According to PET-MAD-S 1.6 (machine-learned potential), COSb2 in P-6m2 (under 15 GPa) has a volume per atom of 14 Å³/atom.